Simulation summary

We ran harmonic transition-state theory on r2SCAN+rVV10//rev-vdW-DF2 on the reaction Hf(N(CH3)2)(NH2)* → Hf(HN(CH3)2)(NH)* on Hf/N-terminated HfN(100) (remark: the same calculation in rev-vdW-DF2 missed its lab check on barriers; the program warned about an electronic state) and found that its log10 of the forward rate constant in s⁻¹ (200 °C) is -8.2, its log10 of the forward rate constant in s⁻¹ (300 °C) is -4.3, its log10 of the forward rate constant in s⁻¹ (400 °C) is -1.5 and its log10 of the backward rate constant in s⁻¹ (300 °C) is 5.6.